DFT results

r2SCAN+U run on V3(PO4)2 in P21/c finished: D_calc = 3.78 g/cc, E_compound − E_competing phases = 22 meV atom⁻¹